Calculated properties

Crystal	Symmetry	Method	Result
ScCo2Ge	Fm-3m, no. 225	PBE	heat of formation -0.5 eV atom⁻¹
VTc(SO4)3	R3, no. 146	r2SCAN	net magnetization 0.0 μ_B/atom
LiCuMn2O6	R3, no. 146	r2SCAN	max. atomic moment 2.40 μ_B; magnetic polarization J 0.51 T
LiTl3Cl4	I-43m, no. 217	r2SCAN+rVV10	computed band gap Eg 2.6 eV